zinc-blende silicon carbide, beryllium atom occupying a silicon lattice site (Be_Si), 3C polytype, charge 0, spin 1, about C2v symmetry, nucleus: Si with 4 C at 1.87 to 1.90 Å, 1.87 Å from the atom with the most spin, mean of 4 alike / r²SCAN on HSE06 geometries / net spin on the atom (in its Voronoi cell) 0.002 electrons
zinc-blende GaAs in F-43m, Au on Ga's site, charge 0, spin 1, about C3v symmetry, nucleus: Ga with 4 As at 2.43 to 2.46 Å, 3.97 Å from the atom with the most spin, mean of 3 alike / HSE (remark: the ground state is unsure; sensitive to the k-mesh) / net spin on the atom (in its Voronoi cell) 0.012 electrons / net s spin on the atom (in its PAW sphere) 0.002 electrons / net p spin on the atom (in its PAW sphere) 0.010 electrons / net d spin on the atom (in its PAW sphere) 0.002 electrons
HfSiO4 in I41/amd, N on O's site next to Si on Hf's site, charge 0, spin 1/2, about Cs symmetry, nucleus: Hf with 7 O at 2.11 to 2.25 Å and 1 N at 2.41 Å, 2.41 Å from the atom with the most spin / PBEsol on HSE06 geometries / net spin on the atom (in its Voronoi cell) -0.010 electrons
cubic indium phosphide in F4̄3m, no. 216, phosphorus on the indium site (P_In), charge +1, spin 1/2, about C3v symmetry, nucleus: In with 4 P at 2.54 to 2.65 Å, 4.8 Å from the atom with the most spin, mean of 6 alike / DD-PBE0 on HSE06 geometries (remark: its structure isn't quite that of the measured centre) / net spin on the atom (in its Voronoi cell) 0.001 electrons
ordered Hf₀.₅Zr₀.₅O₂ in Pc, no. 7, rhodium atom occupying a hafnium lattice site (Rh_Hf), polar orthorhombic phase, Hf and Zr in alternate (001) planes, charge +1, spin 1, about C1 symmetry, nucleus: Rh with 6 O at 1.80 to 2.07 Å, part of the defect and with the most spin / r²SCAN on HSE06 geometries / net spin on the atom (in its Voronoi cell) 1.055 electrons
polar orthorhombic hafnium oxide in Pca2₁, no. 29, silicon atom occupying a hafnium lattice site adjacent to a tantalum atom occupying a hafnium lattice site (Si_Hf–Ta_Hf), charge -2, spin 1/2, about C1 symmetry, nucleus: Hf with 7 O at 2.03 to 2.25 Å, 3.48 Å from the atom with the most spin / PBEsol on HSE06 geometries (remark: the electron may be partly the host's own) / net spin on the atom (in its Voronoi cell) 0.003 electrons
zirconium silicate (ZrSiO₄) in I4₁/amd, no. 141, fluorine atom occupying an oxygen lattice site adjacent to the oxygen vacancy (F_O–V_O), charge 0, spin 1/2, about Cs symmetry, nucleus: Si with 2 O at 1.68 Å, with the most spin / DD-PBE0 on HSE06 geometries (remark: this charge is never the stable one) / net spin on the atom (in its Voronoi cell) 0.350 electrons
diamond cubic Si in Fd-3m, Se on Si's site next to interstitial Cl, charge 0, spin 1/2, about Cs symmetry, nucleus: Si with 3 Si at 2.34 to 2.35 Å and 1 Se at 2.41 Å, 4.15 Å from the atom with the most spin / DD-PBE0 on HSE06 geometries (remark: probably depends on the cell's size; sensitive to the k-mesh) / net spin on the atom (in its Voronoi cell) 0.053 electrons
hexagonal boron nitride, carbon atom occupying a boron lattice site adjacent to the boron vacancy (C_B–V_B), at the measured lattice, charge -1, spin 1/2, about Cs symmetry, nucleus: C with 3 N at 1.27 to 1.42 Å, part of the defect, 3.0 Å from the atom with the most spin / r²SCAN on HSE06 geometries / net spin on the atom (in its Voronoi cell) -0.001 electrons
cubic gallium phosphide, cadmium atom occupying a gallium lattice site adjacent to the phosphorus vacancy (Cd_Ga–V_P), charge +1, spin 1/2, about Cs symmetry, nucleus: Ga with 3 P at 2.31 to 2.32 Å, 4.3 Å from the atom with the most spin / DD-PBE0 on HSE06 geometries (remark: this charge is never the stable one) / net spin on the atom (in its Voronoi cell) 0.143 electrons
cubic yttrium oxide, silicon atom occupying an yttrium lattice site adjacent to a silicon atom occupying an yttrium lattice site (Si_Y–Si_Y), charge +1, spin 1/2, on the Y site with 6 O at a mean 2.28 Å and the Y site with 6 O at a mean 2.28 Å, about C1 symmetry, nucleus: Si with 4 O at 1.66 to 1.69 Å, part of the defect, 3.78 Å from the atom with the most spin / r²SCAN on HSE06 geometries (remark: this charge is never the stable one) / net spin on the atom (in its Voronoi cell) 0.005 electrons
hexagonal lanthanum oxide, chromium atom occupying a lanthanum lattice site (Cr_La), charge 0, spin 3/2, about Cs symmetry, nucleus: La with 7 O at 2.37 to 2.78 Å, 3.9 Å from the atom with the most spin, mean of 2 alike / PBEsol on HSE06 geometries / net spin on the atom (in its Voronoi cell) 0.004 electrons
diamond-cubic germanium, sulfur at a substitutional site adjacent to silicon at a substitutional site (S_Ge–Si_Ge), at the measured lattice, charge +1, spin 1/2, about Cs symmetry, nucleus: Ge with 3 Ge at 2.42 Å, with the most spin / HSE / net spin on the atom (in its Voronoi cell) 0.483 electrons / net s spin on the atom (in its PAW sphere) 0.050 electrons / net p spin on the atom (in its PAW sphere) 0.227 electrons / net d spin on the atom (in its PAW sphere) -0.001 electrons
β-Si3N4 in P63/m, Re on Si's site, charge +2, spin 1/2, about Cs symmetry, nucleus: Re with 4 N at 1.84 to 1.87 Å, part of the defect and with the most spin / r²SCAN on HSE06 geometries / net spin on the atom (in its Voronoi cell) 0.643 electrons
alpha-alumina in R3̄c, no. 167, mercury atom occupying an aluminum lattice site (Hg_Al), charge 0, spin 1/2, about C1 symmetry, nucleus: O with 3 Al at 1.82 to 1.94 Å and 1 Hg at 2.08 Å, 3.0 Å from the atom with the most spin / r²SCAN on HSE06 geometries / net spin on the atom (in its Voronoi cell) 0.081 electrons
monoclinic zirconia in P2₁/c, no. 14, fluorine atom occupying an oxygen lattice site adjacent to a niobium atom occupying a zirconium lattice site (F_O–Nb_Zr), charge 0, spin 1, on the O site with 3 Zr at a mean 2.09 Å, about C1 symmetry, nucleus: Zr with 7 O at 2.06 to 2.27 Å, 3.38 Å from the atom with the most spin / HSE / net spin on the atom (in its Voronoi cell) 0.009 electrons / net s spin on the atom (in its PAW sphere) 0.002 electrons / net d spin on the atom (in its PAW sphere) 0.006 electrons
wurtzite gallium nitride, rhodium atom occupying a gallium lattice site (Rh_Ga), charge -1, spin 3/2, about C3v symmetry, nucleus: Ga with 4 N at 1.93 to 1.95 Å, 6.38 Å from the atom with the most spin, mean of 6 alike / PBEsol on HSE06 geometries / net spin on the atom (in its Voronoi cell) 0.002 electrons
zinc-blende Si₀.₅Ge₀.₅, chromium atom occupying a silicon lattice site (Cr_Si), an ordered alloy, charge -1, spin 3/2, about C3v symmetry, nucleus: Cr with 4 Ge at 2.45 to 2.46 Å, part of the defect and with the most spin / HSE (remark: may be spin-contaminated) / net spin on the atom (in its Voronoi cell) 3.696 electrons / net s spin on the atom (in its PAW sphere) 0.044 electrons / net p spin on the atom (in its PAW sphere) 0.011 electrons / net d spin on the atom (in its PAW sphere) 3.398 electrons
sinoite (disilicon dinitride oxide), nickel atom occupying a silicon lattice site (Ni_Si), charge +1, spin 5/2, about C1 symmetry, nucleus: Si with 1 O at 1.61 Å and 3 N at 1.70 to 1.75 Å, 3.06 Å from the atom with the most spin / DD-PBE0 on HSE06 geometries / net spin on the atom (in its Voronoi cell) 0.005 electrons
2H-aluminum nitride, osmium atom occupying an aluminum lattice site (Os_Al), charge -2, spin 3/2, about C3v symmetry, nucleus: Os with 4 N at 2.10 to 2.21 Å, part of the defect and with the most spin / DD-PBE0 on HSE06 geometries / net spin on the atom (in its Voronoi cell) 1.974 electrons
anatase titanium dioxide in I4₁/amd, no. 141, aluminum atom occupying a titanium lattice site adjacent to a fluorine atom occupying an oxygen lattice site (Al_Ti–F_O), charge +1, spin 1/2, about C1 symmetry, nucleus: Al with 5 O at 1.84 to 1.94 Å and 1 F at 1.90 Å, part of the defect, 1.94 Å from the atom with the most spin / HSE (remark: a lower, rearranged state exists) / net spin on the atom (in its Voronoi cell) -0.005 electrons / net s spin on the atom (in its PAW sphere) -0.002 electrons / net p spin on the atom (in its PAW sphere) -0.004 electrons / net d spin on the atom (in its PAW sphere) -0.001 electrons
InGaZnO4 in P2/m, Rh on Ga's site, Ga and Zn ordered in rows, charge -1, spin 1/2, about Cs symmetry, nucleus: Rh with 5 O at 2.07 to 2.25 Å, part of the defect and with the most spin / HSE / net spin on the atom (in its Voronoi cell) 0.811 electrons / net s spin on the atom (in its PAW sphere) 0.008 electrons / net p spin on the atom (in its PAW sphere) 0.010 electrons / net d spin on the atom (in its PAW sphere) 0.721 electrons